First-principles data

At the r²SCAN+rVV10 level, the reaction O-H* + MoCl5 → O-MoCl4* + HCl at a full inhibitor layer of iodoethane (bound by EtI + H* → C2H5* + HI; 4.5 per nm²) on amorphous Al$_{2}$O$_{3}$ with 7.2 OH/nm² (in-plane cell area 1.11 nm²) (remark: not checked against measurements; one patch of a glass that a learned potential made; the slab has a lower form) shows a net reaction energy with reactants and products at infinite separation of -0.90 eV.

At the r²SCAN+rVV10 level, the reaction Ru(dmbd)(CO)3 → Ru(dmbd)(CO)2* + CO* (Ru(dmbd)(CO)3 = tricarbonyl(2,3-dimethylbutadiene)ruthenium) on Ru (0001), bare (in-plane cell area 1.01 nm²) (remark: not checked against measurements) shows an adsorbed-product state energy with respect to the isolated reactants (with annealing of the surface) of -4.60 eV.

At the r²SCAN+rVV10 level, the reaction O-H* + Ru(cymene)(chd) → O-Ru(chd)(cymene·H)* (Ru(cymene)(chd) = (1,3-cyclohexadiene)(p-cymene)ruthenium) on amorphous SiO$_{2}$ with 4.1 OH/nm² (in-plane cell area 1.45 nm²) (remark: not checked against measurements; one patch of a glass that a learned potential made; the reference surface relaxed to a lower form; the slab has a lower form) shows an adsorbed-product state energy with respect to the isolated reactants (with annealing of the surface) of -0.98 eV.

At the rev-vdW-DF2//r²SCAN+rVV10 level, the reaction SiH2* → Si* + H2(g) (elimination from an adsorbed fragment; the group's H leaves with one of its own H atoms) bridging the two atoms of one dimer (Ge and Ge) on otherwise H-terminated 1 ML Ge on Si(001)-(2×1) (in-plane supercell area 2.36 nm²) (remark: not checked against measurements) shows an overall reaction energy, products separated of 1.25 eV, a ΔE$_{r}$ to the adsorbed product state, prior to desorption of 1.22 eV and an E$_{des}$ of the gaseous product of 0.03 eV.

At the r²SCAN+rVV10 level, the etch step (*Si)(*SiH)SiF2 → the surface without it + SiF2(g) (SiF2 leaving; once the site has reacted with 1 HF) on hydrogen-terminated silicon (110) with one Si-H bond per top-layer atom (A$_{cell}$ = 1.25 nm²) (remark: not checked against measurements) shows a reaction energy (to the adsorbed products, before desorption) of 1.69 eV.

At the r²SCAN+rVV10//rev-vdW-DF2 level, the reaction Co(CH2CHCH2)* → Co* + CH2CHCH2* on Co(0001) (remark: this method puts whole depositions too far uphill) shows a reaction energy relative to isolated adsorbed species, without coadsorbate interactions of -0.40 eV.

According to RPBE//rev-vdW-DF2, HCHO(a) → HCO(a) + H(a) on the Ir(111) facet (remark: not checked against measurements) has a reaction energy relative to isolated adsorbed species, without coadsorbate interactions of -0.69 eV.

According to optB88-vdW//rev-vdW-DF2, the reaction Mo((CH3)3CN)2(CH3NCH2)(N(CH3)2)* → Mo((CH3)3CN)2(N(CH3)2)* + CH3NCH2* on Mo(321) (remark: this method puts whole depositions too far uphill) has a reaction energy relative to isolated adsorbed species, without coadsorbate interactions of -1.39 eV.

According to r²SCAN+rVV10//rev-vdW-DF2, CH$_{3}$CH$_{2}$CH$_{2}$CH$_{3}$(a) → CH$_{3}$CH$_{2}$CH$_{2}$CH$_{2}$(a) + H(a) on the W(110) facet (remark: not checked against measurements) has a reaction energy relative to isolated adsorbed species, without coadsorbate interactions of -1.09 eV.

According to r²SCAN+rVV10//rev-vdW-DF2, Al(CH$_{3}$) + H → Al + CH$_{4}$ (all species adsorbed on Rh(211)) (remark: this method puts whole depositions too far uphill; the slab's lower magnetic state isn't used) has a reaction energy relative to isolated adsorbed species, without coadsorbate interactions of 0.24 eV.

At the r²SCAN+rVV10 level, the reaction GeCl2(g) → GeCl2* (addition to dangling bonds; the Ge atom bridges the two sites) at the two atoms of one dimer (bare Ge and bare Ge) on otherwise H-covered Ge(001)-2×1 (2.56 nm² cell) (remark: not checked against measurements) shows a reaction energy ΔE, separated reactants → product of -1.55 eV.

According to r²SCAN+rVV10, the reaction C2H5* → H* + C2H4(g) (β-hydride elimination; the group's β H atom goes to a surface P atom that is bonded to its site) at the two atoms of one dimer (In-C2H5 and bare P) on InP (001) (2x4 mixed-dimer reconstruction, otherwise clean) (in-plane supercell area 2.77 nm²) (remark: not checked against measurements) has an overall reaction energy, products separated of 0.70 eV, a ΔE$_{r}$ to the adsorbed product state, prior to desorption of 0.61 eV and an E$_{des}$ of the gaseous product of 0.09 eV.

According to RPBE//rev-vdW-DF2, Ta(NH$_{2}$)F* dissociation into TaF* + NH$_{2}$* on the nitrogen-terminated (10$\bar{1}$1) surface of ε-TaN (remark: this method puts whole depositions too far uphill) has a reaction energy relative to isolated adsorbed species, without coadsorbate interactions of -0.05 eV.

According to rev-vdW-DF2//r²SCAN+rVV10, the reaction SiMe3(NMe2) → C5H14NSi* + H* (by C-H scission, with the H going to the surface's Cl; SiMe3(NMe2) = (dimethylamino)trimethylsilane) on Cu(100), with half a layer of Cl in fourfold hollows (c(2×2)) (in-plane cell area 1.01 nm²) (remark: not checked against measurements) has an adsorbed-product state energy with respect to the isolated reactants (with annealing of the surface) of 0.66 eV.

According to r²SCAN+rVV10//rev-vdW-DF2, the elementary step Al(C2H5)2* + RuCl4* → Al(C2H5)2Cl* + RuCl3* on Al-terminated RuAl(100) (remark: this method puts whole depositions too far uphill; a bond is so stretched that an adsorbate may be little more than its pieces) has a reaction energy relative to isolated adsorbed species, without coadsorbate interactions of -0.66 eV.

At the HSE06-D3(BJ)//r²SCAN+rVV10 level, the reaction O-[C6H11]* + HfCl4 → O-HfCl3* + [C6H11]Cl at a full inhibitor layer of 3-hexyne (bound by hexyne + H* → C6H11*; 2.5 per nm²) on amorphous HfO$_{2}$ with 6.7 OH/nm² (in-plane cell area 1.19 nm²) (remark: not checked against measurements; one patch of a glass that a learned potential made) shows an energy change of reaction from isolated reactants to adsorbed products of -1.12 eV.

At the r²SCAN+rVV10//rev-vdW-DF2 level, the reaction HCN* → CN* + H* on N/Ti-terminated TiN(100) (remark: not checked against measurements) shows a reaction energy relative to isolated adsorbed species, without coadsorbate interactions of -0.14 eV.

At the optB88-vdW//rev-vdW-DF2 level, the reaction Mo(CH3NCH2)(N(CH3)2)3* → Mo(N(CH3)2)3* + CH3NCH2* on Mo/N-terminated β-Mo2N(001) (remark: this method puts whole depositions too far uphill) shows a reaction energy relative to isolated adsorbed species, without coadsorbate interactions of -1.59 eV.

According to ωB97M-V//r²SCAN+rVV10, the reaction O-H* + O-AlMeCl* → (O)2AlCl* + CH4 (later ligand exchange; following O-H* + AlMe2Cl → O-AlMeCl* + CH4; the grafted Al is bonded to one O and one OH of the surface) on amorphous InGaZnO$_{4}$ with 6.9 OH/nm² (in-plane supercell area 1.16 nm²) (remark: not checked against measurements; one patch of a glass that a learned potential made) has an overall reaction energy, products separated of 0.56 eV, a reaction energy to separated products at the most favourable site found of 0.11 eV, a ΔE$_{r}$ to the adsorbed product state, prior to desorption of 0.37 eV and an E$_{des}$ of the gaseous product of 0.19 eV.

According to r²SCAN+rVV10//rev-vdW-DF2, the reaction CH3CHCH2* → CH3CHCH* + H* on Si-terminated tetragonal MoSi2(112) (remark: not checked against measurements) has a reaction energy relative to isolated adsorbed species, without coadsorbate interactions of 0.07 eV.

At the rev-vdW-DF2 level, the reaction SiH3SiH2SiH2* → SiH3SiH2* + SiH2* on Si-terminated Mo3Si(110) (remark: not checked against measurements; an adsorbate has partly split) shows a reaction energy relative to isolated adsorbed species, without coadsorbate interactions of -0.96 eV.

At the optB88-vdW//r²SCAN+rVV10 level, the reaction Hf(NMe2)4 → C8H23HfN4* + H* (by C-H scission; Hf(NMe2)4 = tetrakis(dimethylamido)hafnium) at a full inhibitor layer of aniline (bound by aniline → C6H6N* + ½ H2; 4.3 per nm²) on clean (110) surface of NiAl (in-plane cell area 0.92 nm²) (remark: not checked against measurements; the inhibitors move aside, over an unknown barrier) shows an energy change of reaction from isolated reactants to adsorbed products of 0.02 eV.